We ran r2SCAN+rVV10//rev-vdW-DF2 on the reaction RuO(dmpd)* → Ru(dmpd)* + O* on Ru(10-15) (dmpd: 2,4-dimethylpentadienyl) (remark: the same calculation in rev-vdW-DF2 missed its lab check; the barrier may be too low, as DFT didn't follow the whole path) and found that its ETS − EIS, with the adsorbed reactant as initial state is 0.41 eV.